## 2H-MoS2 [P6_3/mmc, hexagonal], C dopant on a S site complexed with a N dopant on a S site, C_3v-symmetric center with charge -1, 2H host at measured lattice parameters
RPBE results
bond length C-N (at the defect): 1.597 Å

## h-BN [P6_3/mmc, hexagonal], C dopant on a B site complexed with a B vacancy defect, Cs-symmetric defect with net charge 0, using measured cell parameters
hybrid DFT (HSE06) results
bond length C-N (the shortest at the defect): 1.297 Å

## α-cristobalite SiO2 (101) with silanol number αOH = 4.9 nm⁻² (single silanols), C atom (in a molecule with no bond to the surface; bonded to N and 3 C) of intact adsorbed tBuNHNH2, 0.61 nm⁻² coverage
r2SCAN+rVV10 results
bond length C-N: 1.49 Å
bond length C-C: 1.53 Å
height above the adsorbate-free surface's top heavy atom: 3.0 Å

## wurtzite AlN [P6_3mc, hexagonal], C dopant on a N site complexed with a Sc dopant on an Al site, charge state +3, C1 symmetry
DFT (r2SCAN) results
bond length C-N (at the defect): 1.381 Å
net spin moment: 0 μB